crystal  symmetry  case  observed  method  result
ordered Ge₀.₅Sn₀.₅O₂  No. 65  uniaxially strained by +3% along [010], zero transverse strain  -  GGA-PBEsol  lowest optical phonon at the zone centre (negative if imaginary) 122.9 cm⁻¹
K2SeBr6  Fm-3m  +1% uniaxial strain along [111]  -  PBE+D3  computed band gap 1.62 eV
wurtzite MgO  P63mc  +0.8% uniaxial strain along [11-20]  unstrained MgO (Fm-3m): band gap 7.7 eV (approximate)  HSE06@PBE  computed band gap 5.02 eV
Cu₂NiSn  No. 38  -2.4% axial strain in the [010] direction  -  GGA-PBEsol  computed band gap 0.00 eV